compound & symmetry & case & functional & result \\
\hline
SnZrSr$_{2}$O$_{6}$ & Amm2, no. 38 & - & PBEsol0 & theoretical lowest direct bandgap 5.438 eV \\
AlInO$_{3}$ & R3c, no. 161 & in the InGaO$_{3}$ lattice & r²SCAN & theoretical bandgap energy 2.8 eV \\